At the r2SCAN level, Hg on Al's site in alpha-Al2O3 [R-3c] (net spin 1 μB at charge 0 and 0 μB at charge -1) shows a mass-weighted displacement ΔQ between charge states 0 and -1 of 3.75 amu^½ Å and a peak atomic displacement for the 0/-1 charge-state pair of 0.24 Å. According to rev-vdW-DF2, AlCl-covered Al-terminated Ni2Al3(10-11) (1.21 nm² surface supercell) (remark: not checked against measurements) has an integral adsorption energy per adsorbate at 0.8 nm⁻² (negative if bound) of -2.21 eV, an integral adsorption energy per adsorbate at 5.8 nm⁻² (negative if bound) of -2.09 eV, an integral adsorption energy per adsorbate at 8.3 nm⁻² (negative if bound) of -1.98 eV and an integral adsorption energy per adsorbate at 9.9 nm⁻² (negative if bound) of -1.87 eV. At the r2SCAN molecular dynamics level, one impact of a neutral 25 eV Ne atom on (2×1)-reconstructed silicon (100) surface with one fluorine atom bonded to each dimer atom (normal incidence aimed 1.31 Å from one Si and 0.63 Å from another, these lying 2.5 Å and 3.9 Å below the top respectively, slab at 0 K, host's highest atom as depth zero with negative values above it) (remark: one trajectory, not a mean) shows a projectile kinetic energy Ek at time 532.7 fs of 0.14 eV. According to rev-vdW-DF2, the reaction CH3C(CH)O* + O* → CH3C(C)O* + OH* on Pt(111) (remark: this method missed its lab check; a lower path, on which other bonds change too, may exist) has an activation energy Ea (reference: reactants adsorbed separately) of 1.40 eV. According to r2SCAN+rVV10, the band of the rock of CH3 bonded to two Ru (the higher in wavenumber of 2 such; one mode per cell) at the reacting site after the step AlMe3 → AlMe2* + Me* on clean (0001) surface of ruthenium (1.0 nm² supercell) (remark: such values missed their lab check in r2SCAN+rVV10; the product may have lower forms) has a vibrational frequency in the harmonic approximation of 792 1/cm and a harmonic wavenumber after deuteration (H → D) of 583 1/cm. At the rev-vdW-DF2 level, the elementary step *N2O → *N2 + *O on Ir(111) in the presence of 1.9 adsorbed MeCp per nm² (1.61 nm² surface supercell) (remark: this method missed its lab check on clean surfaces' barriers) shows a forward activation barrier from the adsorbed reactant of 0.03 eV, a reverse reaction barrier with respect to separately adsorbed products of 2.05 eV and an apparent activation energy relative to the gas-phase reactant of -0.82 eV. According to ωB97M-V/SMD//B3LYP-D4 with 12 explicit outer waters, the aqueous ligand substitution [Rh(H2O)6]³⁺ + C2H8N2 → [Rh(C2H8N2)(H2O)4]³⁺ + 2 H2O (ligand, in any protonation state: ethylenediamine) (remark: this method missed its lab check; the method's mean absolute error on like measurements is 2.5 log units; a structure keeps a stray imaginary mode) has a log10 of the complex formation constant at 25 °C of 26.3 and a standard free energy of reaction (ΔG°_r, 25 °C) of -149.9 kJ mol⁻¹. At the r2SCAN on r2SCAN+rVV10 geometries level, a surface Hf atom (bonded to 5 O, and to F of the adsorbate; 0.9 Å below the adsorbate-free surface's top heavy atom; one of 3 alike) beside reacted ClF3 (split into ClF (on O) and 2 × F (on Hf)) on pristine monoclinic HfO2(001) (surface coverage 0.95 nm⁻²) (remark: the surface is metastable, as it has a lower form; other products may be lower) shows a ground-state partial charge on Hf from Bader analysis of 2.64 e, a Bader atomic charge q(Hf) in the core-hole final state, hole charge counted of 2.79 e and a highest minus lowest initial-state Hf 4f7/2 core-level shift (CLS) among like atoms of 0.31 eV. According to rev-vdW-DF2, Cu(110) with B at the transition state for inward diffusion (θ_B = 1.8 atoms/nm², between the lowest energy minima in the depth ranges 0–2.15 Å and 2.15–4.3 Å) has a lower of the two B vibrational frequencies perpendicular to the path (host atoms fixed) of 389 1/cm and a frequency ν of the stiffer of the two B vibrations perpendicular to the diffusion path, host held fixed of 669 1/cm. At the r2SCAN+rVV10 level, Ga single atom on defective free-standing 1H-WSe2 monolayer with a four-atom vacancy (1 W + 3 neighbouring Se) cut from the upper side (adsorption from the upper side, 77 sheet atoms per supercell) shows an E_HOMO − E_vac (atom side) of -4.88 eV and a LUMO energy relative to the vacuum level on the atom's side of -4.47 eV. At the HSE06 ΔSCF on r2SCAN+rVV10 geometries level, a C atom (in C5H16NSi, which has no bond to the surface; bonded to 3 H and N; one of 2 alike) of reacted SiMe3(NMe2) (turned into C5H16NSi (with H from the slab, with no bond to the surface)) on GaAs(100)-(2×2), ending in As dimers with one H each (surface coverage 0.78 nm⁻²) (remark: not checked against measurements; other products may be lower) shows a ΔBE(C 1s) vs. C bonded to 3 H and 1 N in Me3SiNMe2(g) of 0.65 eV. According to rev-vdW-DF2 on r2SCAN+rVV10 geometries, one bromine atom on suspended defect-free monolayer 1H-WSe2 (remark: barely checked against measurements) has a binding energy at the most stable site (relative to the free atom, positive if bound) of 0.97 eV and a deepest-site energy with respect to half a Br2 molecule of 0.26 eV.